Q: What does transition-state theory on HSE06-D3(BJ)//r2SCAN+rVV10 give for the reaction Mo(cht)(CO)3 → Mo(cht)(CO)2* + CO (Mo(cht)(CO)3 = tricarbonyl(cycloheptatriene)molybdenum) at a full inhibitor layer of trimethoxy(propyl)silane (bound by Si(nPr)(OMe)3 + H* → SiC5H13O2* + CH4O; 2.8 per nm²), less one molecule per cell, on a-SiO$_2$ with an OH site density of 4.1 sites/nm² (1.45 nm² cell, gas at 10 Pa) (remark: not checked against measurements; one patch of a glass that a learned potential made; the slab has a lower form; with estimated vibrations)?
A: The Arrhenius activation energy of desorption of the gaseous product (250 °C) is 0.22 eV and the log10 of the rate constant of desorption of the gaseous product in s⁻¹ (250 °C) is 11.5.